Calculated properties

MS0 run on Y4AlS3 (Cmmm), In substituting for Al, 1 in 4 finished: density of electronic states g(E) within roughly 0.4 eV on either side of the Fermi level = 0.340 states/eV per atom
r2SCAN run on RuCoNiAl3 (P4mm), substitutional silicon on the aluminum site (Si_Al) (next to 6 Al, 4 Co and 4 Ni), 1 out of 12 finished: density of electronic states g(E) within roughly 0.4 eV on either side of the Fermi level = 0.366 states/eV per atom, spin polarization near the Fermi level = 8.87 %, total spin magnetic moment of the cell = 1.808 μB, largest local magnetic moment (spin contribution) = 0.647 μB
LDA run on MgCu2O3 (Pmmn), substitutional phosphorus on the magnesium site (P_Mg), P doping level: 25% finished: density of electronic states g(E) within roughly 0.4 eV on either side of the Fermi level = 0.496 states/eV per atom
PBEsol run on Hf2Nb2CN3 (P4/mmm), substitutional molybdenum on the hafnium site (Mo_Hf) (next to 6 N), 1 out of 8 finished: density of electronic states g(E) within roughly 0.4 eV on either side of the Fermi level = 0.367 states/eV per atom
r2SCAN run on Ti2Pt2NiCuAl2 (P-4m2), substitutional zinc on the copper site (Zn_Cu), 1 out of 4 finished: density of electronic states g(E) within roughly 0.4 eV on either side of the Fermi level = 0.545 states/eV per atom
WC run on Y6Lu2O (Fm-3m) finished: density of electronic states g(E) within roughly 0.4 eV on either side of the Fermi level = 1.274 states/eV per atom
PBEsol run on Sn5Se5S (C2/m) finished: density of electronic states g(E) within roughly 0.4 eV on either side of the Fermi level = 0.409 states/eV per atom, polycrystalline shear modulus in the Voigt-Reuss-Hill approximation = 20.92 GPa, E_Hill = 54.88 GPa, ν_VRH = 0.311, longitudinal acoustic velocity (polycrystalline average) = 3.603 km/s, transverse sound velocity vt of the polycrystalline aggregate = 1.885 km/s
r2SCAN run on BaSrFe2O6 (P4/mmm) finished: density of electronic states g(E) within roughly 0.4 eV on either side of the Fermi level = 0.167 states/eV per atom, spin polarization near the Fermi level = 13.61 %, largest local magnetic moment (spin contribution) = 3.392 μB
PBEsol run on TiS (titanium monosulphide) (P-6m2), substitutional vanadium on the titanium site, 1 out of 18 finished: density of electronic states g(E) within roughly 0.4 eV on either side of the Fermi level = 0.344 states/eV per atom
HSEsol run on Rh4Pt (I4/m), neutral missing rhodium atom (V_Rh), 30-atom simulation cell finished: density of electronic states g(E) within roughly 0.4 eV on either side of the Fermi level = 0.972 states/eV per atom
HSE06 run on cubic perovskite BaMoO3, substitutional sodium on the barium site (Na_Ba), Na doping level: 25% finished: density of electronic states g(E) within roughly 0.4 eV on either side of the Fermi level = 0.272 states/eV per atom
PBEsol run on MgSc2In (Fm-3m), neutral missing magnesium atom (V_Mg), 32-atom simulation cell finished: density of electronic states g(E) within roughly 0.4 eV on either side of the Fermi level = 0.848 states/eV per atom
HSE06 run on ZrRuNiIn (F-43m), substitutional scandium on the zirconium site (Sc_Zr), 1 out of 8 finished: density of electronic states g(E) within roughly 0.4 eV on either side of the Fermi level = 0.527 states/eV per atom
r2SCAN run on Ti6Cu4InPb5 (Amm2) finished: density of electronic states g(E) within roughly 0.4 eV on either side of the Fermi level = 0.736 states/eV per atom
rVV10 run on NbPtS4 (P-3m1) finished: density of electronic states g(E) within roughly 0.4 eV on either side of the Fermi level = 0.343 states/eV per atom
r2SCAN run on MnFe3Pt4Ni5 (Cm) finished: density of electronic states g(E) within roughly 0.4 eV on either side of the Fermi level = 0.576 states/eV per atom, spin polarization near the Fermi level = -48.20 %, largest local magnetic moment (spin contribution) = 3.809 μB, excess enthalpy over a mechanical mixture of I4/m Fe4Pt4Ni5 and I4/m Mn4Pt4Ni5 = -1.747 meV atom⁻¹
HSE06 run on beta-NbPt3 finished: density of electronic states g(E) within roughly 0.4 eV on either side of the Fermi level = 0.323 states/eV per atom
HSE12 run on SnPt3Se8 (P-3m1), neutral platinum-on-selenium antisite defect (Pt_Se) (site 1 of 4), 36-atom simulation cell finished: density of electronic states g(E) within roughly 0.4 eV on either side of the Fermi level = 0.045 states/eV per atom
AM05 run on MgTiPd (P4/nmm) (remark: doubtful) finished: density of electronic states g(E) within roughly 0.4 eV on either side of the Fermi level = 0.566 states/eV per atom
r2SCAN+SOC run on Au7Ag2 (P-31m), neutral Au vacancy (next to 2 Ag and 10 Au), 27-atom cell (remark: doubtful) finished: density of electronic states g(E) within roughly 0.4 eV on either side of the Fermi level = 0.329 states/eV per atom
PBEsol run on GeSn2C3 (P1) finished: density of electronic states g(E) within roughly 0.4 eV on either side of the Fermi level = 0.252 states/eV per atom
optB88-vdW run on L12 Fe3Ga, substitutional lead on the gallium site (Pb_Ga), 1 out of 8 finished: density of electronic states g(E) within roughly 0.4 eV on either side of the Fermi level = 0.665 states/eV per atom, spin polarization near the Fermi level = -35.68 %, total spin magnetic moment of the cell = 55.01 μB, largest local magnetic moment (spin contribution) = 2.329 μB
rev-vdW-DF2 run on ScPdSi (P31m), substitutional tantalum on the scandium site (Ta_Sc), 1 out of 9 finished: density of electronic states g(E) within roughly 0.4 eV on either side of the Fermi level = 0.533 states/eV per atom
HSEsol run on ordered Zr0.5Ti0.5Se2 (P2/m), substitutional tantalum on the zirconium site (Ta_Zr), 1 out of 4 finished: density of electronic states g(E) within roughly 0.4 eV on either side of the Fermi level = 0.271 states/eV per atom